C_i at the Σ17 (1 -5 5)/(-7 -1 1) asymmetric GB of bcc Mo, 61.9° misorientation, site 54 of 64, sorted from most to least stable with an ML potential, 0.71 solute atoms nm⁻² by DFT (r2SCAN) (remark: not checked against measurements) => energy of segregation from the most favorable bulk Mo site (negative for exothermic segregation) -0.07 eV